Compound  Space group  System  Method  Remark  Result
SnGeSi5C5  Cm  -  DFT-PBEsol  -  density of states within about 0.4 eV of the Fermi energy 0.152 states/eV per atom
Hf2ZrBC2  P3m1, no. 156  -  DFT-PBE  -  density of states within about 0.4 eV of the Fermi energy 0.254 states/eV per atom
CdSe  Fm-3m  -  revPBE  doubtful  density of states within about 0.4 eV of the Fermi energy 0.162 states/eV per atom
ZrMoN2  P-6m2, no. 187  -  DFT-r2SCAN  -  density of states within about 0.4 eV of the Fermi energy 0.398 states/eV per atom
δ-MoN  P63mc, no. 186  substitutional C on the N site (site 2 of 2), 1 in 16  DFT-PBE  -  density of states within about 0.4 eV of the Fermi energy 0.439 states/eV per atom
rock salt SnP  Fm-3m, no. 225  neutral interstitial H, 32-atom cell  DFT-PBEsol  -  density of states within about 0.4 eV of the Fermi energy 0.326 states/eV per atom
Ti2GaAs3  P-6m2, no. 187  neutral Ti antisite on the Ga site, 24-atom cell  MS2  -  density of states within about 0.4 eV of the Fermi energy 0.667 states/eV per atom
TaNb2C3  P-3m1, no. 164  substitutional W on the Nb site, 1 in 8  DFT-PBE  -  density of states within about 0.4 eV of the Fermi energy 0.347 states/eV per atom
NbMo2  P-3m1  Hf substituting for Nb, 1 in 9  DFT-PBEsol  -  density of states within about 0.4 eV of the Fermi energy 0.917 states/eV per atom
ZrNbF6  Fm-3m, no. 225  -  DFT-PBE  doubtful  density of states within about 0.4 eV of the Fermi energy 0.834 states/eV per atom
Fe3SSe2  P3m1, no. 156  -  PBE+D3(BJ)  -  density of states within about 0.4 eV of the Fermi energy 1.020 states/eV per atom; spin polarization near EF -8.79 %; largest local spin magnetic moment μ_spin 2.379 μB
InAu2Bi  P-6m2, no. 187  substitutional Ag on the In site, 25% Ag  DFT-r2SCAN  -  density of states within about 0.4 eV of the Fermi energy 0.341 states/eV per atom